First-principles data

| formula | case | functional | ⁶⁹Ga quadrupole coupling constant [MHz] | net unpaired spin inside the atomic Voronoi polyhedron [electrons] |
|---|---|---|---|---|
| GaN | complex formed by iron on the gallium site and boron on the gallium site, charge -1, spin 2, about C1 symmetry, nucleus: Ga with 4 N at 1.92 to 1.96 Å, 3.18 Å from the atom with the most spin | PBEsol on HSE06 geometries | -7.62 | 0.009 |